Calculated properties

CaAlSiN3 (Cc), on the r2SCAN structure by r²SCAN's gap plus its shift to 300 K, by r²SCAN's harmonic phonons, and in part a learned potential's expansion of a structure that it relaxed and DFT didn't -> calculated bandgap energy 3.4 eV [experimental value: CaAlSiN3 (orthorhombic, Cmc21): band gap 4.91 eV]